First-principles data

| crystal | system | theory | remark | result |
|---|---|---|---|---|
| HCHO adsorbed on α-cristobalite SiO2(101) with 2.4 OSiMe3 and 2.4 OH per nm² | coverage 0.61 per nm², intact | ωB97M-V//r²SCAN+rVV10 | not checked against measurements; distant slab atoms move, so it may depend on the cell's size; one of several forms of this termination; at best metastable, as a reacted form is lower in r2SCAN+rVV10 | adsorption energy (negative if bound) -0.60 eV |
| SiH4 adsorbed on chlorinated α-Al2O3(0001), with 5.1 terminal Cl and 5.1 bridging OH per nm² | not dissociated, surface concentration 0.73E14 cm-2 | ωB97M-V//r²SCAN+rVV10 | not checked against measurements | adsorption energy (negative if bound) -0.25 eV |
| SF6 adsorbed on Si(111), with one H on each top Si atom | coverage 0.87 per nm², intact | ωB97M-V//r²SCAN+rVV10 | not checked against measurements | adsorption energy (negative if bound) -0.18 eV |
| acetylacetone (enol) adsorbed on bare monoclinic HfO2(001) | not dissociated, surface concentration 0.95E14 cm-2 | r²SCAN+rVV10 | the surface is metastable, as it has a lower form; at best metastable, as a reacted form is lower in r2SCAN+rVV10; a bond of the surface opens | adsorption energy (negative if bound) -2.82 eV |
| PhSH adsorbed on β-Si3N4(0001) with 6.0 NH2 and 6.0 NH per nm² | coverage 0.67 per nm², intact | r²SCAN+rVV10 | not checked against measurements | adsorption energy (negative if bound) -0.56 eV |
| SiCl2 adsorbed on Ru(0001) precovered with 15.7 Si per nm² | 1.02 nm² cell | optB88-vdW//rev-vdW-DF2 | the same calculation in rev-vdW-DF2 missed its lab check on clean surfaces; the layer is metastable | adsorption energy E$_{ads}$ (negative = bound) -2.05 eV; ΔE$_{ads}$ relative to the clean surface (positive = weaker adsorption) 1.21 eV |